DFT results

Calculations on SnAg₂CoTe₄ in I4̄2m with r2SCAN (remark: not the ground state) yield a formation energy of -0.12 eV per atom.
With r2SCAN, we obtain for InB4P3As2 in Imm2 a formation energy of -0.12 eV per atom.
Calculations on SbNbO₄ in Cmc2₁ with PBEsol yield a formation energy of -2.12 eV per atom.
With SOGGA, we obtain for ReLaSi₂ in Cmcm a formation energy of -0.61 eV per atom.
Calculations on Ba4SSe3 in R-3m with r2SCAN+D4 yield a formation energy of -2.41 eV per atom.
Calculations on Au₃NbTa in Cmcm with HSE06 yield a formation energy of -0.08 eV per atom.
With vdW-DF2, we obtain for Ti₃S₂O₄ in C2/m a formation energy of -2.67 eV per atom.
Calculations on BaSnHgO2Cl2 in Cm with PBEsol yield a formation energy of -1.60 eV per atom.
With PBEsol, we obtain for In2AlNAs2 in I-4m2 a formation energy of -0.08 eV per atom.
With r2SCAN+SOC, we obtain for SrLi₂GeSe₂S₂ in Fmm2 a formation energy of -1.38 eV per atom.
Calculations on Ag₂CaSiS₃Se in P1 with r2SCAN+SOC yield a formation energy of -0.93 eV per atom.
Calculations on Li₂GeSSe₂ in Imm2 with PBEsol yield a formation energy of -0.77 eV per atom.
Calculations on V2In3 in C2/m with LDA (remark: doubtful: it includes the strain energy of another functional's geometry) yield a formation energy of 0.13 eV per atom.
With r2SCAN, we obtain for Zn₂GeO₄ in Cmmm a formation energy of -1.64 eV per atom.
Calculations on ZrAuAl in P63/mmc with HSE06 yield a formation energy of -0.66 eV per atom.
Calculations on Nb₃TaCN₃ in P3m1 with PBEsol yield a formation energy of -0.64 eV per atom.
Calculations on TiCsKRbOF₅ in Imm2 with r2SCAN yield a formation energy of -3.20 eV per atom.
Calculations on Mo₃HfC₂N₂ in P3m1 with HSE06 (remark: doubtful: it includes the strain energy of another functional's geometry) yield a formation energy of -0.29 eV per atom.
Calculations on AlNaRbCsH₆ in F4̄3m with SevenNet-0 (machine-learned potential) yield a formation energy of -0.28 eV per atom.
With rev-vdW-DF2, we obtain for HfSTe in C2/m (remark: doubtful: it includes the strain energy of another functional's geometry) a formation energy of -1.24 eV per atom.
Calculations on Al₂GaAuCa in I4mm with vdW-DF yield a formation energy of -0.59 eV per atom.
With r2SCAN, we obtain for CdZn₃O₂S₂ in C2 a formation energy of -1.18 eV per atom.
Calculations on AlIn₃P₃As in Amm2 with LDA yield a formation energy of -0.29 eV per atom.
Calculations on GaBa₂Te₄ in P2₁/m with LDA (remark: doubtful: it includes the strain energy of another functional's geometry) yield a formation energy of -1.11 eV per atom.
Calculations on Sc₄CuC₂S in P6̄m2 with HSE06 (remark: doubtful: it includes the strain energy of another functional's geometry) yield a formation energy of -0.94 eV per atom.
Calculations on Ba3GeN in Pm-3m with vdW-DF2 yield a formation energy of -0.55 eV per atom.
Calculations on Zr2MoAg in P4/mmm with SevenNet-l3i5 (machine-learned potential) (remark: doubtful: it relaxed to a cell whose proportions differ from the given one's by over 8%) yield a formation energy of -0.11 eV per atom.
Calculations on Mn2Ge2STe3 in R3m with r2SCAN+rVV10 (remark: not the ground state) yield a formation energy of -0.34 eV per atom.
Calculations on SiSSe in P2₁/c with LDA yield a formation energy of -0.55 eV per atom.
Calculations on Cu₄ZrMg₂Ge in P4/mmm with SevenNet-0 (machine-learned potential) yield a formation energy of -0.08 eV per atom.
With r2SCAN, we obtain for MgRuO4Cl in C2/m a formation energy of -1.33 eV per atom.
With HSE06, we obtain for CaLa2Cu in P4/mmm (remark: doubtful: it includes the strain energy of another functional's geometry) a formation energy of -0.03 eV per atom.